Task: estimate the r²SCAN result for Hf₂VN₄ (P4/nmm, no. 129).
Answer: formation energy -1.5 eV per atom

Task: estimate the r²SCAN+rVV10 result for NiFeAl₂S₅ (R3m, no. 160).
Answer: site magnetic moment (max.) 3.34 μ_B, saturation magnetisation μ_0M_s 0.14 T and E(lowest non-FM order) − E(FM) -140 meV per magnetic atom